Simulation summary

SrScCuSeTe2 (Cmcm), neutral Cu-on-Se antisite, 36-atom cell by hybrid DFT (HSE06) => calculated largest energy gap near the Fermi level 1.142 eV, calculated E$_{LUMO}$ − E$_{HOMO}$ 0.000 eV
Cd2Zn3Se2Te3 (Cm) by DFT (r2SCAN) => mean atomic volume 28.6 Å³/atom
ZrTi3N2 (Amm2), (010) surface, 3.5 Å film by MS1 (remark: doubtful: it includes the strain energy of another functional's geometry) => surface energy γ 2.27 J m-2
WMo2S3Te3 (Cm), sheet, 2 layers by r2SCAN+D3(BJ) => calculated band-gap energy 0.00 eV
rocksalt lanthanum arsenide by DFT-PBEsol => unit-cell parameter a 6.110 Å, theoretical density 6.228 g/cm^3, mean NN distance 3.055 Å, average nearest-neighbor distance around La (CN = 6) 3.055 Å [measured: a = 6.137 Å (NaCl type)]
(100)-oriented TiTa$_2$NbC$_4$ surface (#119), t$_{film}$ = 6.6 Å by HSE12s => calculated band-gap energy 0.00 eV
Sc4BBr3Cl2 (C2/m) by DFT (r2SCAN) => minimum nearest-neighbour distance 2.289 Å
Fe3Pt2Ni (C2/m) by DFT (r2SCAN) => softest optical mode frequency at q = 0 (negative if unstable) 62.22 cm⁻¹
TiFeSi (P-62m) by DFT (r2SCAN) => unit-cell parameter a 6.413 Å, c-axis lattice parameter 3.292 Å
In2PSb (C2), (100) surface, 4.4 Å film by PET-OMat-S+D3(BJ) (machine-learned potential) => surface energy γ 0.53 J m-2
Ti2WMoTe8 (P-6m2) by MS-PBEl => D(E) averaged from about 0.4 eV below to about 0.4 eV above E$_F$ 0.332 states/eV per atom
(11$\bar{2}$0)-oriented Mg$_2$B surface (#164), t$_{film}$ = 7.8 Å by MGGAC => work function Φ 3.87 eV
MnCoPt$_2$Ni$_2$ (#10) by DFT (r2SCAN) => unit-cell parameter a 4.438 Å, lattice parameter b 2.713 Å, c-axis lattice parameter 6.451 Å, theoretical density 13.31 g/cm^3, mean NN distance 2.578 Å, cell angle beta (conventional cell) 93.34 degrees
strontium stannate (#74), Mo$_\text{Sn}$, 1/8 substitution by hybrid DFT (HSE06) => calculated largest energy gap near the Fermi level 2.257 eV, calculated E$_{LUMO}$ − E$_{HOMO}$ 1.580 eV, net spin magnetization integrated over the cell 2 μB [measured: undoped SrSnO3 (orthorhombic perovskite, Pnma): band gap = 4.27 eV (indirect)]
Ba$_2$ZnSn (#225), Ca$_\text{Ba}$, 1/16 substitution by PET-OMat-S (machine-learned potential) => energy of substitution 0.10 eV
Li$_3$OsO$_4$ (#12) by DFT (r2SCAN) (remark: not the ground state) => mean atomic volume 8.8 Å³/atom
TiIrCuAl (F-43m), (110) surface, 10.7 Å film by HISS+SOC => D(E) averaged from about 0.2 eV below to about 0.2 eV above E$_F$ 0.436 states/eV per atom
CaMgP$_2$Se$_6$, Mg$_\text{P}^{0}$ in a sheet, 30-atom simulation cell by HISS => calculated largest energy gap near the Fermi level 2.059 eV, maximum spin magnetic moment on a single atom 0.380 μB
Co$_2$AlSi$_2$ (#164), Nb$_\text{Co}$, 1/12 substitution by DFT (r2SCAN) => unit-cell parameter a 3.938 Å, c-axis lattice parameter 4.606 Å, average nearest-neighbor distance at the 11-coordinate dopant site 2.732 Å, lattice volume change on a per-atom basis 3.322 %
Hf$_2$Zr$_2$FeNiAs$_2$ (#6) by DFT (r2SCAN) => unit-cell parameter a 5.314 Å, lattice parameter b 3.681 Å, c-axis lattice parameter 7.538 Å, theoretical density 9.586 g/cm^3, mean NN distance 2.529 Å, average nearest-neighbor distance around Zr (CN = 7) 2.781 Å
WIr$_2$Co (#38), v$_\text{W}^{0}$ (site 2 of 2), 32-site supercell, all Δμ = 0 relative to the elemental phases by DFT (r2SCAN) (remark: doubtful) => defect formation enthalpy ΔH$_f$ 2.99 eV
(11$\bar{2}$0)-oriented ordered Mg$_{0.5}$Cd$_{0.5}$S$_{0.75}$Te$_{0.25}$ surface (#156), t$_{film}$ = 4.2 Å by hybrid DFT (HSE06) => calculated min. direct gap 3.562 eV
(010)-oriented Sr$_2$CaAu surface (#62), t$_{film}$ = 10.3 Å by DFT-PBEsol => work function Φ 2.55 eV
Zr3RhN, (110) film, about 9 Å thick (on the ordered crystal's own axes) by DFT-PBEsol => D(E) averaged from about 0.2 eV below to about 0.2 eV above E$_F$ 0.848 states/eV per atom
RuAl$_2$ (#139), Pd$_\text{Al}$, 25% Pd-doped by DFT-PBEsol (remark: doubtful) => net spin magnetization integrated over the cell 0.136 μB, maximum spin magnetic moment on a single atom 0.054 μB
ordered In$_{0.2}$Ga$_{0.2}$Al$_{0.6}$Sb (#44), Sb$_\text{i}^{0}$, 50-site supercell, all Δμ = 0 relative to the elemental phases by PET-OMat-S+D3(BJ) (machine-learned potential) => defect formation enthalpy ΔH$_f$ 2.63 eV
(100)-oriented Ti$_3$Au$_4$ surface (#139), t$_{film}$ = 5.0 Å by DFT-PBEsol (remark: doubtful: the cell isn't fully relaxed) => total magnetic moment per atom 0.16 Bohr magnetons per atom
Zr4PtCu (I422) by PET-MAD-S 1.6 (machine-learned potential) => softest optical mode frequency at q = 0 (negative if unstable) 91.49 cm⁻¹
Zr$_3$NbC$_4$ (#65), H$_\text{i}^{0}$, 32-site supercell, all Δμ = 0 relative to the elemental phases by DFT (r2SCAN) => defect formation enthalpy ΔH$_f$ 1.10 eV
LaSc2NO2 (P-3m1), neutral C interstitial, 54-atom cell by DFT (r2SCAN) => maximum atomic displacement in the host lattice 0.670 Å
silver (#63) by AM05 => D(E) averaged from about 0.4 eV below to about 0.4 eV above E$_F$ 0.270 states/eV per atom
VGa$_2$ (#70) by WC (remark: doubtful: it includes the strain energy of another functional's geometry) => E$_f$ -0.06 eV/atom